Simulation summary

a-InGaZnO4 cooled at a rate of 270 × 10¹² K/s, Zn atom (bonded to 5 O; to 6 O without the defect; 3.58 Å from the defect) at an O vacancy (charge +2; the missing O was bonded to 3 In and 1 Zn; nearest metals In at 1.8 Å, Zn at 2.2 Å, In at 2.4 Å, In at 2.6 Å and Zn at 3.3 Å) by LAK on r2SCAN geometries (remark: such values missed their lab check; a learned potential made the glass; includes a lasting rearrangement of the glass) → ⁶⁷Zn quadrupolar coupling constant C_Q -17.3 MHz
amorphous In-Zn-O with In:Zn = 1:3, Zn atom (bonded to 4 O; 3.49 Å from the defect) at an O vacancy holding one H (charge -1; as H on metal; the missing O was bonded to 1 In and 3 Zn; nearest metals Zn at 1.5 Å, Zn at 2.0 Å, Zn at 2.1 Å, In at 2.1 Å and In at 3.5 Å) by HSE06 on r2SCAN geometries (remark: such values missed their lab check; a learned potential made the glass; it may ionize in a larger cell; metals trap two of the electrons, and in HSE06 such forms are almost never as stable as charge +1) → ⁶⁷Zn quadrupolar coupling constant C_Q 20.9 MHz